Simulation summary

Task: estimate the DFT-PBEsol result for Sb<sub>S</sub> in a sheet of In<sub>2</sub>SeS (11.1% Sb doping) (remark: doubtful).
Answer: electron affinity 5.73 eV

Q: What does DFT-PBE give for orthorhombic Si<sub>3</sub>Ge<sub>2</sub>C<sub>3</sub>(110) (space group Fmm2, no. 42) (t<sub>film</sub> = 9.5 Å)?
A: The electron affinity is 4.67 eV.

Q: What does DFT-PBEsol give for tetragonal MgNaAs(001) (space group P4/nmm, no. 129) (t<sub>film</sub> = 21.6 Å)?
A: The electron affinity is 2.08 eV.

Q: What does PW91 give for the (001) surface of HfOS (space group P213) (5.7 Å film)?
A: The electron affinity is 3.11 eV.

Task: estimate the DFT (LDA) result for rhombohedral HfSiC<sub>2</sub>(11-20) (space group R3m, no. 160) (t<sub>film</sub> = 6.6 Å).
Answer: electron affinity 3.36 eV

Q: What does PBE+D3 give for cotunnite-type calcium hydride(100) (t<sub>film</sub> = 8.9 Å)?
A: The electron affinity is 2.43 eV.

Q: What does HSE06@PBE give for the (010) surface of SnSi2Ge3 (space group Imm2) (6.0 Å film, hydrogen-capped)?
A: The electron affinity is 2.86 eV.

Q: What does r²SCAN0 give for the (11-20) surface of ScAlO3 (space group R3c) (7.7 Å film)?
A: The electron affinity is 1.82 eV.